Calculated properties

With rev-vdW-DF2//r²SCAN+rVV10, we obtain for the reaction GeH3SiH3(g) → GeH3* + SiH3* (dissociative adsorption) at neighbouring atoms of two dimers in one row (bare Si and bare Si) on hydrogen-passivated (2×1) reconstruction of the silicon (001) surface, outside the reaction site (surface cell area 2.36 nm²) (remark: not checked against measurements; other bonds change too; the product isn't quite the equation's) an E(product) − E(separated reactants) of -1.49 eV.